DFT results

| Compound | Symmetry | Functional | Remark | Result |
|---|---|---|---|---|
| tetragonal AlGa2Sb3 | I-4m2 | DFT-PBEsol | - | hole mass (harmonic mean over directions) 0.067 m_e; shear modulus (Hill average) 30.58 GPa; Young's modulus (Hill average) 76.81 GPa; elastic constant C11 98.68 GPa; elastic constant C12 20.52 GPa |
| hexagonal MnSe2TaTe2 | P-6m2 | rVV10 | not the ground state | lattice constant a 3.580 Å; lattice constant c 13.22 Å; density 7.345 g/cm³; mean distance to the nearest neighbour 2.669 Å |